Calculated properties

Calculations on RhPt8 (space group I4/mmm) with PBEsol yield a C33 of 371.0 GPa, a C44 of 92.29 GPa, an isotropic Poisson ratio (VRH) of 0.376, a polycrystalline longitudinal sound velocity of 4.369 km/s, an aggregate shear-wave velocity VS of 1.948 km/s and a θD from elastic constants of 266.2 K.
With r2SCAN, we obtain for tetragonal Bi2LuY (space group #123) a bulk modulus B of 59 GPa.
With r2SCAN, we obtain for orthorhombic Ti2W3Ta3 (space group #71) (4 GPa) a largest Ti–ligand distance in the first coordination shell of 3.302 Å and a ΔV/V of -1.853 %.
Calculations on tetragonal Cd5FeY (space group #123) (+1.6% (110) biaxial strain) with HSE12 (remark: not the ground state) yield a net magnetic moment μ of 0.00 μ_B/atom.
Calculations on monoclinic Ga3Sc5N8 (space group #10) with HSE06 yield a cell volume per atom of 10.6 Å^3/atom.
With HSE06, we obtain for rhombohedral YNaSSe (space group #160) a lattice parameter along the a axis of 4.041 Å, a unit cell dimension c of 20.41 Å, a mass per unit volume of 3.847 g/cm3, an avg. NN distance rNN of 2.830 Å, a d_min(S–first shell) of 2.753 Å and a largest S–ligand distance in the first coordination shell of 2.962 Å.
Calculations on monoclinic Pt2NbS4Te2 (space group #12) with rev-vdW-DF2 yield a formation energy from the elements of -0.43 eV/atom.
With HSE06+D3, we obtain for triclinic BiSbS4 (space group #2) a cell volume per atom of 24.2 Å^3/atom.